Pd2GeSi (P21/m) by PET-OMat-S (machine-learned potential) => average volume per atom 15.9 A^3/atom
HfZrTi₂Ge₄Si₄ (C222, #21) by r²SCAN => average volume per atom 16.0 A^3/atom